First-principles data

SnAgGa3 in R3m / PET-OMat-S (machine-learned potential) (remark: doubtful: it relaxed to a cell whose proportions differ from the given one's by over 8%) / ΔHf 0.04 eV per atom
Cu2CdHfO4 in C2/m / DFT-PBE / ΔHf -1.71 eV per atom
TiMoC in P3m1 / optB88-vdW / ΔHf -0.52 eV per atom
δ-Al3Ni2 in P-3m1 / DFT (r2SCAN) (remark: doubtful: it includes the strain energy of another functional's geometry) / ΔHf -0.65 eV per atom; vs observed: formation enthalpy = -67.5 kcal/mol (298 K)